Calculated properties

## Y2Si3Al3 (space group Pmmm, #47)
PBEsol results
frequency of the lowest Γ-point optical mode (negative values denote imaginary frequencies): -52.57 cm^-1

## Au5Ag (space group Cmmm, #65), uniaxial strain ∥ [010]: +0.5%
PBEsol results
frequency of the lowest Γ-point optical mode (negative values denote imaginary frequencies): 66.28 cm^-1